Crystal & Space group & Case & Theory & Ionization energy [eV] \\
\hline
ordered InP₀.₅As₀.₅ & No. 8 & (0 1 0) facet, 6.3 Å film & HSE & 5.4 \\
Sn₂ZrS₆ & No. 162 & nanosheet, 3 layers & mTASK & 7.3 \\
Al₂O₃ (alumina) & No. 15 & (1 1 0) facet, 9.3 Å film & r²SCAN & 8.0 \\
ZrTi2Sn2Se10 & - & neutral Se vacancy (next to 1 Sn and 2 Ti) in a sheet, 30-atom cell & BEEF-vdW & 5.4 \\
BiAuSr₂ & - & (110)-oriented film, about 8 Å thick, with Sb for the outermost Bi & HSE & 3.1 \\
Ga2Te5 & I4/m & (101) surface, 10.3 Å film & N12-SX & 5.4 \\
LaBaNO & No. 29 & (1 0 0) facet, 11.1 Å film & HSE & 2.4 \\
chalcopyrite lithium aluminum telluride & - & (1 1 0) facet, 11.2 Å film & GGA-PBEsol & 5.7 \\
PdCs₂TeO₆ & No. 164 & (112̄0) facet, 12.8 Å film & vdW-DF2 & 6.2 \\
Ca2NH & Fd-3m & (110) surface, 8.8 Å film & HSE12s & 2.7 \\
Ga₂GeSe & No. 122 & (1 1 0) facet, 4.0 Å film & vdW-DF-cx & 5.1 \\
SnMg₂SiAs₄ & No. 82 & (1 0 0) facet, 12.0 Å film & HSE & 5.2 \\